First-principles data

PBEsol gives In$_3$Al$_2$AsSb$_4$ (R3m, #160) (remark: without LO-TO splitting) a highest phonon wavenumber at q = 0 (without LO–TO splitting) of 343 cm^-1.
LDA predicts that Heusler TaNi$_2$Ga (remark: without LO-TO splitting) has a highest phonon wavenumber at q = 0 (without LO–TO splitting) of 202 cm^-1.